Computed values

HSE06 run on Sn₄AuSb(010) surface in C2/c, No. 15, d_slab = 8.7 Å finished: workfunction = 4.64 eV
r²SCAN+D3(BJ) run on ZrSnS2Se2 in C2/m, In substituting for Sn, 1 in 6 finished: energy of substitution = 0.24 eV
r²SCAN+SOC run on Y₄SiSe₃(100) surface in I4/mmm, No. 139, d_slab = 11.4 Å (remark: doubtful) finished: workfunction = 2.77 eV
MS-B86bl run on Sc₂GeTe in R3m, No. 160 (remark: doubtful: it includes the strain energy of another functional's geometry) finished: formation energy = -0.99 eV atom⁻¹
HLE17 run on BiMgSrI in R3̄m, No. 166, two-dimensional (2D) nanosheet, 1L nanosheet finished: EA = 4.39 eV
PET-MAD-S 1.6 (machine-learned potential) run on Pt₃PdS₄ in P4₂/m, No. 84, Cl dopant on a S site, 1/16 substitution finished: energy of substitution = 1.13 eV
OFR2 run on InTlCo₃O₈ in Cm, No. 8 finished: electronic DOS in a window of about ±0.4 eV centered on the Fermi energy = 0.608 states/eV per atom, spin polarisation near the Fermi level = -31.49 %, max. atomic spin moment ms = 0.322 μ_B
LDA run on Al₂NiNb in I4̄m2, No. 119 finished: electronic DOS in a window of about ±0.4 eV centered on the Fermi energy = 0.818 states/eV per atom